First-principles data

Li3Pb in Fm-3m, at 3 GPa by DFT-PBEsol -> lowest zone-centre optic mode frequency (negative when imaginary) 228.4 cm-1
HfSeTe in P3m1, under 1.5 GPa pressure by optB88-vdW -> volume per atom 27.4 Å^3/atom